DFT results

formula & space group & system & method & remark & pair binding energy (negative = bound) [eV] \\
\hline
orthorhombic Cd$_{6}$Hg$_{2}$PS$_{7}$ & Cmm2 & middle pair & DFT-r2SCAN & - & 0.007 \\
orthorhombic Ga$_{7}$NiSb$_{8}$ & Fmm2 & close pair & DFT-r2SCAN & doubtful & 0.031 \\